O vacancy with added F near the interface of SiO₂ on the polar faces of 4H-SiC, d = 3.1 Å into a-SiO₂ from interface 1, 4H-SiC(0001) Si face / a-SiO₂ by HISS (remark: one site in one model; the same calculation in HSE06 missed its lab check) => trap energy ET − EV for the +1/0 transition, with EV of 4H-SiC 2.99 eV, trap energy ET − EV for the 0/-1 transition, with EV of 4H-SiC 3.54 eV